Calculations on tricarbonyl(trimethylenemethane)ruthenium adsorbed on a full inhibitor layer of isopropanol (bound by iPrOH → C3H7O* + ½ H2; 5.0 per nm²) on TiN (100), bare (simulation cell cross-section 1.78 nm²) with transition-state theory on optB88-vdW//r2SCAN+rVV10 (remark: not checked against measurements; with estimated vibrations) yield a log10 of the rate constant of molecular desorption in s⁻¹ (150 °C) of 12.1.

With transition-state theory on optB88-vdW//r2SCAN+rVV10, we obtain for Mo(CO)6 adsorbed on a full inhibitor layer of 1-octanethiol (bound by OctSH → C8H17S* + ½ H2; 6.1 per nm²) on bare (110) face of tungsten (simulation cell cross-section 1.48 nm²) (remark: not checked against measurements; with estimated vibrations) a log10 of the rate constant of molecular desorption in s⁻¹ (150 °C) of 12.8.

Calculations on Mo(CO)6 adsorbed on Cu(100), with half a layer of Cl in fourfold hollows (c(2×2)) (1.01 nm² cell) with transition-state theory on optB88-vdW//r2SCAN+rVV10 (remark: not checked against measurements) yield a log10 of the rate constant of molecular desorption in s⁻¹ (150 °C) of 11.9 and a log10 of the rate constant of molecular desorption in s⁻¹ (250 °C) of 12.8.

Calculations on MoO2Cl2 adsorbed on a full inhibitor layer of phenol (bound by phenol + OH* → C6H5O* + H2O; 4.1 per nm²), less one molecule per cell, on amorphous SiO₂ surface with an OH density of 4.1 nm⁻² (simulation cell cross-section 1.45 nm²) with transition-state theory on HSE06-D3(BJ)//r2SCAN+rVV10 (remark: not checked against measurements; one patch of a glass that a learned potential made; the slab has a lower form; with estimated vibrations) yield a log10 of the rate constant of molecular desorption in s⁻¹ (250 °C) of 11.4 and a log10 of the rate constant of molecular desorption in s⁻¹ (400 °C) of 12.5.

Calculations on bis(acetylacetonato)dicarbonylruthenium adsorbed on a full inhibitor layer of butanethiol (bound by BuSH → C4H9S* + ½ H2; 5.7 per nm²), less one molecule per cell, on bare Ru(0001) (1.57 nm² cell) with transition-state theory on rev-vdW-DF2//r2SCAN+rVV10 (remark: not checked against measurements; with estimated vibrations) yield a log10 of the rate constant of molecular desorption in s⁻¹ (150 °C) of 12.0.

With transition-state theory on ωB97M-V//r2SCAN+rVV10, we obtain for tricarbonyl(2,3-dimethylbutadiene)ruthenium adsorbed on Cl-terminated monoclinic HfO₂(1̄11) (2.3 terminal and 6.9 bridging Cl nm⁻²) (simulation cell cross-section 1.31 nm²) (remark: not checked against measurements; includes the strain of a crowded layer) a log10 of the rate constant of molecular desorption in s⁻¹ (150 °C) of 11.1 and a log10 of the rate constant of molecular desorption in s⁻¹ (250 °C) of 12.4.